Calculated properties

crystal; space group; case; theory; remark; change in fault energy per 1% of sites, estimated for a dilute random solid solution [mJ/m²]
Cu; Fm-3m; Sb on Cu's site at the coherent twin boundary on (111); r²SCAN; this method missed its lab check; -5.7